First-principles data

| Formula | Space group | Case | Theory | Remark | Mn–Si distance (4th nearest Si among the neighbors of Mn and of its original site) [Å] | Radial force constant for the 4th shortest Mn–Si contact (counting Si atoms neighbouring Mn or its unrelaxed site) [eV/Å²] |
|---|---|---|---|---|---|---|
| 4H-silicon carbide | P6<sub>3</sub>mc | Mn substituting for C, 4H structure, Mn relaxed from the quasi-cubic C site to an interstitial-like position next to the vacancy, defect charge +1, 2 unpaired spins | DFT-PBEsol | from a small supercell, whose images affect the defect strongly | 2.78 | -1.1 |